First-principles data

tantalum cobalt boride TaCo$_{2}$B$_{2}$ (P3$_{1}$, No. 144)
functional: DFT (r2SCAN)
spin polarisation of the current, negative for the minority spin: 0.0 %
lowest plasma frequency of any direction: 1.37 eV
highest plasma frequency of any direction: 1.94 eV
resistivity times mean free path: 31.5 10⁻¹⁶ Ω m²
resistivity times mean free path, along the best axis: 21.3 10⁻¹⁶ Ω m²
resistivity times mean free path, along the worst axis: 41.5 10⁻¹⁶ Ω m²

cobalt telluride CoTe$_{2}$ (R$\bar{3}$m, No. 166)
functional: r2SCAN+rVV10
density: 7.57 g/cm³
energy above competing phases: 37 meV/atom
cohesive energy: 3.49 eV/atom
states at Fermi level: 0.45 per eV per atom
experimental value: CoTe2 (marcasite, Pnnm): density = 8 g/cm³ (from X-ray cell), cohesive energy = 3.1 eV per atom (atomization enthalpy at 298 K, emf cell)

ruthenium bismuth iodide RuBi$_{4}$I$_{2}$ (I4/m, No. 87)
functional: r2SCAN+rVV10
volume: 34 Å³/atom

scandium titanium nickel silicide ScTiNi$_{2}$Si$_{2}$ (P2$_{1}$/m, No. 11)
functional: DFT (r2SCAN)
magnetic moment: 0.0 μB/atom